{"formula": "elementary step CH2NH2* + * → CH2NH* + H* on Ru(0001)", "xc": "optB88-vdW//rev-vdW-DF2", "remark": "the same calculation in rev-vdW-DF2 missed its lab check", "ETS − EIS, with the adsorbed reactant as initial state [eV]": 1.09}